{"compound": "fluorinated (1̄11) surface of monoclinic HfO₂ with 18.3 F atoms per nm²", "system": "reaction Hf(Me2amd)3* + F* → Hf vacancy + HfF(Me2amd)3(g) (Me2amd = N,N'-dimethylacetamidinate) at a top Hf atom (originally bonded to 6 F; already out on the surface, 6.3 Å from its lattice site), with surface reconstruction, 1.31 nm² surface cell", "method": "r²SCAN+rVV10", "remark": "not checked against measurements; the surface has many rebuilt forms, and lower ones may exist; the surface is metastable, as it has a lower form", "energy cost of releasing the etch product from the surface into the gas phase [eV]": 4.10}
{"compound": "α-AlF3(01-12) at its sixfold site", "system": "reaction AlH* + 2 F* → Al vacancy + AlHF2(g) at a top Al atom (originally bonded to 6 F), 1.92 nm² cell", "method": "RPBE//r²SCAN+rVV10", "remark": "not checked against measurements", "energy cost of releasing the etch product from the surface into the gas phase [eV]": 3.08}